Calculations on C2H4 adsorbed on fluorinated α-Al2O3(0001), with 15.3 bridging F per nm² (coverage 0.73 per nm², intact) with rev-vdW-DF2//r2SCAN+rVV10 (remark: not checked against measurements) yield an adsorption energy (negative if bound) of -0.15 eV. Calculations on Zn(ads) on Cu(111) with optB88-vdW//rev-vdW-DF2 (remark: the same calculation in rev-vdW-DF2 missed its lab check) yield an adsorption energy (negative if bound) of -1.07 eV and a formation energy (against Zn(s)) of -0.02 eV. Calculations on pyridine adsorbed on a free monolayer of WSe2 (molecularly adsorbed at 0.66 per nm²) with r2SCAN+rVV10 (remark: not checked against measurements) yield an adsorption energy (negative if bound) of -0.46 eV. Calculations on O2 adsorbed on the Ir(111) surface precovered with 2.9 × 10^14 PF3/cm² (A = 1.03 nm²) with optB88-vdW//rev-vdW-DF2 (remark: the same calculation in rev-vdW-DF2 missed its lab check on clean surfaces) yield an adsorption energy (negative if bound) of -1.59 eV and a change in adsorption energy from the clean surface (positive if weaker) of 0.02 eV. Calculations on AlCl3 adsorbed on α-cristobalite SiO2(101) with 4.9 OCH3 per nm² (coverage 0.61 per nm², intact) with ωB97M-V//r2SCAN+rVV10 (remark: not checked against measurements; counts from the monomer, though the vapour can be largely dimers; at best metastable, as a reacted form is lower in r2SCAN+rVV10) yield an adsorption energy (negative if bound) of -1.70 eV. Calculations on iPrOH adsorbed on bare Si(100), with buckled dimers (p(2×2)) (coverage 0.85 per nm², intact) with ωB97M-V//r2SCAN+rVV10 (remark: the same calculation in r2SCAN+rVV10 missed its lab check) yield an adsorption energy (negative if bound) of -1.56 eV. Calculations on SiF2/anatase-TiO2(101), clean surface (molecularly adsorbed at 0.86 per nm²) with r2SCAN+rVV10 (remark: not checked against measurements; the gap nearly closes, so it's sensitive to the cell and method) yield an adsorption energy (negative if bound) of -3.53 eV. With r2SCAN+rVV10, we obtain for XeF2 adsorbed on hydroxylated bixbyite Y2O3(111), with 3.1 bridging OH per nm² (coverage 0.52 per nm², intact) (remark: not checked against measurements; at best metastable, as a reacted form is lower in r2SCAN+rVV10) an adsorption energy (negative if bound) of -0.70 eV. With vdW-DF2, we obtain for atomic H adsorbed on bare tetragonal W2N(001), of the β-Mo2N type (coverage of 0.68 × 10¹⁴ cm⁻²) (remark: the same calculation in r2SCAN+rVV10 missed its lab check; the surface is metastable, as it has a lower form) an adsorption energy (negative if bound) of -3.06 eV and an adsorption energy (against half a free H2 molecule) of -0.62 eV. With r2SCAN+rVV10//rev-vdW-DF2, we obtain for iPr-dad adsorbed on Si-terminated CoSi2(111) (iPr-dad: 1,4-diisopropyl-1,4-diazabutadiene) (remark: the same calculation in rev-vdW-DF2 missed its lab check) an adsorption energy (negative if bound) of -3.06 eV and a formation energy (against CH4(g), NH3(g) and H2(g)) of 6.34 eV. Calculations on O2 on GaN(0001) with 75% of top Ga sites capped by NH2 and 25% by NH3 (molecularly adsorbed at 0.95 per nm²) with ωB97M-V//r2SCAN+rVV10 (remark: not checked against measurements; the slab has an unscreened polarization field) yield an adsorption energy (negative if bound) of -0.11 eV. Calculations on HCl adsorbed on an aluminum-terminated RuAl(100) slab precovered with 20.5 oxygen atoms per nm² (A = 1.07 nm²) with rev-vdW-DF2 (remark: this method missed its lab check on clean surfaces; the surface itself rearranges; the layer has a lower arrangement that the search missed; may include a further rebuilding of the surface) yield an adsorption energy (negative if bound) of -0.37 eV and a change in adsorption energy from the clean surface (positive if weaker) of -0.08 eV. Calculations on GeH4 adsorbate on β-phase Si3N4(0001) with 6.0 F and 6.0 NH per nm² (molecularly adsorbed at 0.67 per nm²) with ωB97M-V//r2SCAN+rVV10 (remark: not checked against measurements) yield an adsorption energy (negative if bound) of -0.29 eV. With r2SCAN+rVV10, we obtain for Mo(CO)6 on an amorphous HfO2 film surface with [OH] = 6.7 nm⁻² (molecularly adsorbed at 0.84 per nm²) (remark: not checked against measurements; one small patch, and a learned potential made the glass) an adsorption energy (negative if bound) of -0.75 eV. Calculations on adsorbed SiFI3 on the Si termination of C49-TiSi2(021) (indexed with a < c < b) with optB88-vdW//rev-vdW-DF2 (remark: the same calculation in rev-vdW-DF2 missed its lab check; some starts fell apart, so it may be short-lived) yield an adsorption energy (negative if bound) of -0.70 eV and a formation energy (against HF(g), SiH4(g), HI(g) and H2(g)) of -3.98 eV. Calculations on SiCl2(CH3)2 adsorbed on Ni(111) with optB88-vdW//rev-vdW-DF2 (remark: the same calculation in rev-vdW-DF2 missed its lab check) yield an adsorption energy (negative if bound) of -0.65 eV and a formation energy (against CH4(g), SiH4(g), HCl(g) and H2(g)) of -2.14 eV.